adsorbate-free Mo(110), surface Mo atom (bonded to 10 Mo, and to W and Cl of the adsorbate; level with the adsorbate-free surface's top heavy atom; one of 3 alike) beside the adsorbed product of the step WCl4* → WCl3* + Cl* (earlier: WCl5 dissociates at its bond to Cl), 0.89 nm⁻² coverage / PBEsol ΔSCF on r2SCAN+rVV10 geometries (remark: its lab check passed, but had no case like this; the product may have lower forms) / core-level Mo 3d5/2 binding energy (from the Fermi level, calibrated to one measured line) 227.64 eV / core-level Mo 3d5/2 binding-energy shift (relative to the substrate's own line) -0.26 eV